1. a free-standing (101) film of 8 cation layers cut from polar orthorhombic (Pca21) HfO2, polar axis c, at +3% biaxial strain, bare: PBEsol on r2SCAN+rVV10 geometries (remark: not checked against measurements; includes the effect of the field from its faces' net charge; it may have no barrier to the lower form; only metastable) surface excess energy per unit area, averaged over both sides and referenced to the equally strained crystal 1.746 J m⁻², energy with respect to strain-free monoclinic bulk (P21/c) 650.0 meV per cation
2. vacuum-separated Hf₀.₅Zr₀.₅O₂ (011) slab containing 8 cation planes and constructed from the non-centrosymmetric orthorhombic structure (space group Pca2_1), polar axis c, Hf and Zr in alternate planes, at +1.5% biaxial strain, bare, faces named by its polarization as cut: LDA on r2SCAN+rVV10 geometries (remark: not checked against measurements; the film left that phase as it relaxed, and what it became depends on the search) surface excess energy per unit area, averaged over both sides and referenced to the equally strained crystal 1.532 J m⁻², energy with respect to strain-free monoclinic bulk (P21/c) 542.3 meV per cation, E_vac at the face with positive polarisation charge referenced to E_vac at the face with negative polarisation charge 0.01 eV